r2SCAN meta-GGA run on a-In–Ga–Zn–O with cation ratio In:Ga:Zn = 1:3:6, O atom (bonded to 1 Ga and 3 Zn; 3.24 Å from the defect) at interstitial H (charge -1; as a hydroxyl; nearest metals Zn at 2.4 Å, Zn at 2.5 Å, Zn at 2.6 Å, Ga at 2.6 Å and Zn at 3.0 Å) (remark: such values missed their lab check; a learned potential made the glass; metals trap two of the electrons, and in HSE06 such forms are almost never as stable as charge +1; includes a lasting rearrangement of the glass; the sign means little, as η is near 1) finished: ¹⁷O NMR quadrupolar coupling parameter C_Q = 2.11 MHz, EFG tensor asymmetry = 0.95
PBEsol + a Boltzmann size-effect model run on NiAs-type rhodium monotelluride, no grain boundaries, completely diffuse surface scattering, orientation average (remark: not checked against measurements; its bulk resistivity comes from a calculation that missed its lab check) finished: electrical resistivity as a 5 nm thin film at 295 K = 31.1 micro-ohm cm, electrical resistivity as a 10 nm thin film at 295 K = 26.0 micro-ohm cm, electrical resistivity as a 20 nm thin film at 295 K = 23.5 micro-ohm cm, electrical resistivity as a 50 nm thin film at 295 K = 22.1 micro-ohm cm
HSE06 ΔSCF on r2SCAN+rVV10 geometries run on bare amorphous Al2O3, surface O atom (bonded to 2 Al, and to O of the adsorbate; level with the adsorbate-free surface's top heavy atom) beside adsorbed atomic O, coverage 0.90 per nm² (remark: one small patch, and a learned potential made the glass; less sure, as electrons probably drifted into a level that the hole pulls down) finished: BE(O 1s) relative to E_vac of the surface prior to adsorption (single-line experimental calibration) = 538.11 eV, O 1s core-level shift with respect to the substrate line = 1.28 eV
HSE06 ΔSCF on r2SCAN+rVV10 geometries run on fluorine-passivated Si(100)-2×1 surface with a single F on every dimer atom, Cl atom (in AlCl2; bonded to Al; Cl-Al 2.13 Å) of reacted AlCl3 (split into AlCl2F (with F from the slab, on F) and Cl (on Si)), adsorption density 0.85 nm⁻² (remark: its lab check passed, but had no case like this; other products may be lower) finished: BE(Cl 2p3/2) relative to E_vac of the surface prior to adsorption (single-line experimental calibration) = 204.92 eV
HSE06 ΔSCF on r2SCAN+rVV10 geometries run on (0001)-oriented crystalline SiO2 (α-quartz) with 9.7 geminal surface hydroxyls per nm², C atom (bonded to 2 H, C and Al; one of 3 alike) of intact adsorbed AlEt3, adsorption density 0.70 nm⁻² (remark: its lab check passed, but had no case like this) finished: BE(C 1s) relative to E_vac of the surface prior to adsorption (single-line experimental calibration) = 288.41 eV
LAK on r2SCAN geometries run on InGaZnO4 (amorphous), Ga atom (bonded to 4 O; to 5 O without the defect; 2.09 Å from the defect) at an O vacancy holding two H (charge +2; as one H on metal and a hydroxyl; the missing O was bonded to 1 In and 2 Ga; nearest metals Ga at 1.9 Å, Ga at 2.1 Å, In at 2.3 Å, Zn at 2.9 Å and Zn at 3.1 Å) (remark: such values missed their lab check; a learned potential made the glass; includes a lasting rearrangement of the glass) finished: ⁷¹Ga NMR quadrupolar coupling parameter C_Q = 20.2 MHz
r2SCAN with HSE06 band edges run on InAl7N8 (space group Cm), Nb replacing In, ordered phase of the alloy (remark: such peaks were too low in GaN) finished: peak emission energy Eem for hole capture at charge +1 (if radiative) = 2.21 eV
BEEF-vdW on rev-vdW-DF2 geometries run on 4H-SiC(0001), with one OH on each top Si atom, ordered monolayer of the aminosilane C22H49NSi (O-H* + R-SiMe2(NMe2) → O-SiMe2R* + HNMe2, R = octadecyl), 3.05 molecules per nm², 1 per cell (remark: not checked against measurements; on the hexagonally stacked one of this polytype's two terraces) finished: average reaction energy per adsorbate (uncoated surface and gas as reference, negative = favourable) = -1.00 eV
PW6B95-D3(BJ)//ωB97X-D3(BJ) run on the gas-phase ligand exchange GeCl4 + AlI3 → GeCl3I + AlClI2 (remark: not checked against measurements) finished: molar reaction enthalpy ΔrH at T = 298 K = -18.4 kJ/mol
PBEsol (partly with r2SCAN force constants) + T-matrix and Boltzmann transport run on monoclinic zirconia (space group P21/c), F replacing O, O_3c site, defect charge +1, N_def = 1×10²⁰ cm⁻³, scattering by carriers omitted (remark: the same calculation in r2SCAN missed its lab check on dopants that give free carriers; the defect's scattering is probably a little low; the host's anharmonic force constants fit less well than usual) finished: average phonon-defect scattering rate at 1.5 THz due to force-constant changes only = 0.19 ns⁻¹, average phonon-defect scattering rate at 2 THz due to force-constant changes only = 0.61 ns⁻¹, average phonon-defect scattering rate at 3 THz due to force-constant changes only = 4.6 ns⁻¹, average phonon-defect scattering rate at 4 THz due to force-constant changes only = 18 ns⁻¹, average phonon-defect scattering rate at 6 THz due to force-constant changes only = 41 ns⁻¹, average phonon-defect scattering rate at 8 THz due to force-constant changes only = 40 ns⁻¹
B3LYP-D4/C-PCM run on the aqueous cleavage of the Ge-Si bond of GeH-Si at a corner of a ten-atom cage cut from silicon and capped with H, as on a (111) face, with Si elsewhere (a cluster model of SiGe) by HF, 3 further explicit waters, etchant at 1 mol/L, direct path with no adduct (remark: this method missed its lab check; ωB97M-V's barriers for Ge and SiGe are far above those from measured etch rates) finished: rise in G at 25 °C evaluated between the same two points as the ωB97M-V barrier = 198.2 kJ/mol
CCSD(T)//ωB97X-D3(BJ) run on the gas-phase ion-pair formation e⁻ + AuS → Au⁺ + S⁻ + e⁻ (remark: not checked against measurements; includes a large, rough spin-orbit shift) finished: thermodynamic energy threshold E_thr at 0 K = 9.79 eV
PBEsol ΔSCF on r2SCAN+rVV10 geometries run on bare RuAl (110) substrate, F atom (in F4W; bonded to W, and to Ru of the surface) of reacted WF6 (split into F4W (on Al and Ru) and 2 × F (on Al and Ru)), adsorption density 1.00 nm⁻² (remark: not checked against measurements; other products may be lower) finished: F 1s core-electron binding energy shift (ΔCEBE) relative to F bound to W in an isolated WF6 molecule once the adsorbate-free substrate's work function is added = -3.71 eV
harmonic transition-state theory on rev-vdW-DF2 run on the reaction NH2NH* → NH2* + NH* on W(110) (remark: this method missed its lab check on barriers) finished: 200 °C forward rate constant, log10(k/s⁻¹) = 10.3, 300 °C forward rate constant, log10(k/s⁻¹) = 10.9, 400 °C forward rate constant, log10(k/s⁻¹) = 11.3, log10 of the reverse reaction rate per site in s⁻¹ at unit coverages and 300 °C = -11.4
r2SCAN meta-GGA run on the intrinsic stacking fault on (111) in a random zinc-blende InP0.75As0.25 alloy, without segregation (remark: this method missed its lab check) finished: stacking fault energy = 21.3 mJ/m²
transition-state theory on RPBE//r2SCAN+rVV10 run on H-covered Si(001)-2×1, with its top two layers of Ge, reaction H* + H* → H2(g) (recombinative desorption) at the two atoms of one dimer (Ge-H and Ge-H), 2.36 nm² cell (remark: r2SCAN+rVV10 missed its lab check on barriers; a higher saddle may lie on the way; a lower path may exist; other bonds change too; the surface rearranged as it relaxed) finished: base-10 logarithm of the barrier-crossing rate constant in s⁻¹ at 400 °C = -1.0, base-10 logarithm of the barrier-crossing rate constant in s⁻¹ at 600 °C = 2.4, base-10 logarithm of the barrier-crossing rate constant in s⁻¹ at 800 °C = 4.5, base-10 logarithm of the barrier-crossing rate constant in s⁻¹ at 1000 °C = 6.0
DFT-LDA run on perovskite SrTiO3:Ca (4 Ca_Sr per 8 f.u.), epitaxial (001) film, in-plane biaxial strain of +3%, single quasirandom supercell in space group Pm, a ≤ b in pseudocubic notation (remark: the same calculation in r2SCAN+rVV10 missed its lab check; the perovskite cell's tilts and polarity may come from its cation order; for one orientation of the dopants; the cell is polar, so this may be a frozen ferroelectric's response; r2SCAN+rVV10 missed a lab check of how strain shifts anatase's soft mode; omits the quantum motion that keeps real SrTiO3 non-polar) finished: soft-mode frequency (E ∥ a) = 163 cm-1, polar soft-mode frequency ωSM along b = 70 cm-1, ω_soft (E ∥ c) = 105 cm-1, soft-mode fraction of the ionic dielectric constant along a = 0.12, soft-mode fraction of the ionic dielectric constant along b = 0.39, relative contribution of the soft mode to the lattice dielectric constant along c = 0.15
HSE06//r2SCAN+rVV10 run on initially bare bixbyite In2O3(111), after adsorbing 1.7 HF per nm², removal of one surface atom as H2O(g), 1.78 nm² cell (remark: not checked against measurements; an upper bound) finished: minimum removal energy over the sites sampled, any ligands coming from the surface = 2.35 eV
r2SCAN+rVV10 on rev-vdW-DF2 geometries run on bare Cu(111) surface, ordered monolayer of the sulfonic acid C6H6O3S (R-SO3H → RSO3* + ½ H2, R = phenyl), coverage 5.21 molecules nm⁻², 2 per surface cell (remark: not checked against measurements) finished: average reaction energy per adsorbate (uncoated surface and gas as reference, negative = favourable) = -1.14 eV, substrate work function before coating = 4.95 eV
scalar-relativistic MP2 run on neutral Li atom interacting with a neutral Cl atom in vacuum, lowest electronic state found, relative to the separated-atom limit (remark: not checked against measurements; less sure, as one determinant describes the pair poorly) finished: pair potential V(r) at r = 0.05 Å = 10454.8 eV, pair potential V(r) at r = 0.07 Å = 6681.2 eV, pair potential V(r) at r = 0.1 Å = 3984.5 eV
ωB97X-D3(BJ) run on gaseous Hf(OSiF(OSiH3)2)CpCl2 finished: net dipole moment = 2.56 D
rev-vdW-DF2 with HSE06 band edges run on hexagonal molybdenum ditelluride, Si replacing Te, using elemental reference phases for the atomic chemical potentials (remark: not checked against measurements) finished: defect formation energy E^f for a mid-gap Fermi level = 1.52 eV, ground-state defect charge for EF − EV = Eg/2 = 0.00 e
rev-vdW-DF2 run on GaMe3 adsorbed on TiN(111), with a full layer of O in the places of the next N, coverage 1.08 per nm², intact (remark: not checked against measurements; an idealized termination; at best metastable, as a reacted form is lower in r2SCAN+rVV10) finished: binding energy to the surface (negative if bound) = -0.48 eV
ωB97M-V//ωB97X-D3(BJ) run on F⁻ formation from gaseous WSF by electron-induced ion-pair dissociation, leaving WS⁺ (remark: not checked against measurements) finished: thermodynamic energy threshold E_thr at 0 K = 10.25 eV
ωB97M-V//ωB97X-D3(BJ) run on removal of one neutral bromine atom from gaseous SiClBr⁻ to leave SiCl⁻ (remark: not checked against measurements) finished: ΔE of dissociation at 0 K = 3.85 eV
scalar-relativistic r2SCAN run on neutral In atom interacting with a neutral La atom in vacuum, lowest state identified, spin-unrestricted SCF finished: S² expectation value at an internuclear distance of 0.35 Å = 0.00, S² expectation value at an internuclear distance of 0.4 Å = 0.00, S² expectation value at an internuclear distance of 0.45 Å = 0.00, S² expectation value at an internuclear distance of 0.5 Å = 0.00, S² expectation value at an internuclear distance of 0.6 Å = 3.01, S² expectation value at an internuclear distance of 0.7 Å = 2.01
r2SCAN meta-GGA run on cobalt monosilicide (CoSi) (space group P213), substrate-free layer, 0.66 nm thick, parallel to the (100) plane, 12 atomic layers, Co/Si termination on both surfaces, each cut 0.87 Å above the next Co/Si layer, ordered H adlayer on the top surface at 5.2 atoms/nm², T = 300 K, transport along the lower-conductance in-plane <100> direction (remark: not checked against measurements; magnetic here, unlike the bulk, perhaps spuriously; for the clean film: functionals differ widely on its moments) finished: ballistic conductance normalised by that of the bare film for the same transport direction = 0.605
RPBE//rev-vdW-DF2 run on *AlH(CH3)I → *AlH(CH3) + *I on theta-CuAl2(001) (Al-terminated) (remark: this method puts whole depositions too far uphill) finished: ΔE_rxn (species adsorbed separately) = 0.02 eV
a collision-limit estimate on r2SCAN-D4//PBE0-D3(BJ) run on the gas-phase reaction SiCl3I → SiCl2I + Cl (remark: not checked against measurements) finished: log10 of an upper bound on the high-pressure rate constant in s⁻¹ at 200 °C = -29.4, log10 of an upper bound on the high-pressure rate constant in s⁻¹ at 300 °C = -21.2, log10 of an upper bound on the high-pressure rate constant in s⁻¹ at 400 °C = -15.5
HSE06 on r2SCAN+rVV10 geometries run on Pca2₁ Hf0.5Zr0.5O2 with 6.25% Gd on cation sites, compensated by vacancies on 1.56% of O sites, (001) film with εxx = εyy = -2% in the film plane, one Hf15Zr15Gd2O63 SQS supercell, all polar units switched together via the tetragonal phase (remark: not checked against measurements) finished: ferroelectric switching barrier = 44.0 meV per formula unit
rev-vdW-DF2//r2SCAN+rVV10 run on GaN(0001), with OH on three in four of the top Ga atoms and H2O on the rest, after adsorbing 7.6 HF per nm², removal of one surface atom as NH3(g), 1.05 nm² cell (remark: not checked against measurements; a rebuilt layer, which a real surface needn't reach; an upper bound; the polar slab has an unscreened field; the starting surface has a lower form) finished: minimum removal energy over the sites sampled, any ligands coming from the surface = 0.46 eV
LAK on r2SCAN geometries run on a-In–Ga–Zn–O with cation ratio In:Ga:Zn = 5:1:3, O atom (bonded to 3 In and 1 Ga; 3.25 Å from the defect) at interstitial H (charge -1; as a hydroxyl; nearest metals Ga at 2.4 Å, Ga at 2.5 Å, In at 2.6 Å, Zn at 3.0 Å and In at 3.1 Å) (remark: such values missed their lab check; a learned potential made the glass; it may ionize in a larger cell; metals trap two of the electrons, and in HSE06 such forms are almost never as stable as charge +1; includes a lasting rearrangement of the glass) finished: ¹⁷O NMR quadrupolar coupling parameter C_Q = 2.49 MHz